[RPBE] CoSi2 in Fm-3m, #225, Pd incorporated on the Co sublattice (PdCo) (remark: not checked against measurements): relative formation energy of Pd (most stable site = 0) under extreme Co-rich conditions, at which a native defect forms at no energy cost = 0.00 eV, relative formation energy of Pd (most stable site = 0) under extreme Si-rich conditions, at which a native defect forms at no energy cost = 0.00 eV, formation energy relative to the most stable Pd site, at the midpoint of the chemical potential range = 0.00 eV